Calculated properties

1. Rb2LiAs in Cmcm, No. 63, Mn_Li center, 1 in 8: hybrid DFT (HSE06) calculated widest DOS gap near the Fermi level E_F 0.447 eV, calculated gap between the highest occupied and lowest unoccupied levels 0.319 eV, net magnetic moment of the simulation cell (spin only) 4 μ_B, maximum local spin moment 4.065 μ_B
2. Sn8Si7C in Cm, Pb substituting for Sn (site 2 of 8), 1 in 24: SCAN+rVV10 (remark: doubtful: it includes the strain energy of another functional's geometry) substitution energy E_sub 0.54 eV
3. V5Mo2 in C2/m, (100) surface, 4.5 Å film: hybrid DFT (HSE06) calculated VBM–CBM gap 0.00 eV
4. Cd6STe5 in P3m1, No. 156, V_Cd⁰ center (site 4 of 6), 36-atom cell: WC (remark: doubtful) net magnetic moment of the simulation cell (spin only) 0.248 μ_B, maximum local spin moment 0.052 μ_B
5. TiPdAu2 in Pmmn, No. 59: hybrid DFT (HSE06) (remark: doubtful: it includes the strain energy of another functional's geometry) E_form -0.49 eV atom⁻¹
6. La8Zn in I4/mmm, (110) surface, 7.5 Å film: HSEsol (remark: doubtful: it includes the strain energy of another functional's geometry) surface energy 0.78 J m-2
7. Li4Ba2SrCaBi4 in C2/m: LC-ωPBE transverse elastic wave velocity in the polycrystal 2.120 km s⁻¹, elastic Debye temperature θ_D 225.3 K
8. Zr2AgIn in P4/mmm, (110) surface, 4.4 Å film: DFT (r2SCAN) surface energy 1.43 J m-2
9. Pt4CuSn in C2/m, No. 12, (100) face, 4.4 Å film: MACE-MPA-0 (machine-learned potential) surface energy 1.18 J m-2
10. Ta2WGe6 in C222, No. 21, (001) face, 13.4 Å film: DFT (r2SCAN) density of states within about 0.2 eV of the Fermi energy 0.520 states/eV per atom
11. hexagonal cadmium telluride, Zr_Cd center, 1 in 18: DFT-PBEsol (remark: doubtful: the moment doesn't fit the electron count, so bands are partly filled on this k-mesh) net magnetic moment of the simulation cell (spin only) 1.75 μ_B, maximum local spin moment 0.944 μ_B
12. ScRu2P2 in I4/mmm, No. 139, (100) face, 7.9 Å film: DFT-PBEsol density of states within about 0.2 eV of the Fermi energy 0.520 states/eV per atom
13. La2Ru2Ga in C2/c, No. 15: TM atomic volume 21.5 Å³ per atom
14. IrInO4 in P2_1/c, No. 14, (001) face, 5.2 Å film: DFT-PBEsol EA 5.69 eV
15. ZrCuSn in P-6m2, No. 187, (11-20) face, 6.6 Å film: vdW-DF2 (remark: doubtful: it includes the strain energy of another functional's geometry) surface energy 1.11 J m-2
16. Be4Fe3RuSi4 in Imm2: SevenNet-0 (machine-learned potential) E_form -0.41 eV atom⁻¹
17. Ga5AlPSb5 in P1, No. 1, V_Sb⁰ center (site 3 of 5), 24-atom cell, from the pure elements: r2SCAN+rVV10 (remark: doubtful) formation energy 2.66 eV
18. Nb3Al2C in P4_132, No. 213, Co_Nb center, 1 in 12: hybrid DFT (HSE06) (remark: doubtful: it includes the strain energy of another functional's geometry) substitution energy E_sub 2.56 eV
19. ScCuIn in P-62m, (10-10) surface, 19.0 Å film: HISS (remark: doubtful: it includes the strain energy of another functional's geometry) surface energy 1.54 J m-2
20. PbGeP2O8 in C2/c, No. 15: DD-r2SCANH calculated widest DOS gap near the Fermi level E_F 7.569 eV, calculated gap between the highest occupied and lowest unoccupied levels 7.569 eV
21. Ca2CdI6 in C2/m, No. 12, freestanding sheet, 2 layers: HISS calculated lowest direct bandgap 4.154 eV
22. Nb5Te4 in I4/m, No. 87, Al_Nb center (7-fold site), 6.67% Al: DFT (r2SCAN) (remark: doubtful: the cells may differ in a second way, such as a distortion that only some of them made, so their differences needn't come from the stated change) density of states within about 0.4 eV of the Fermi energy 0.501 states/eV per atom
23. V4WRu in P4/mmm, No. 123: DFT (r2SCAN) density of states within about 0.2 eV of the Fermi energy 0.582 states/eV per atom
24. YNiGa in Pnma, No. 62, (010) face, 8.5 Å film: DFT-PBEsol E_vac − E_F 3.82 eV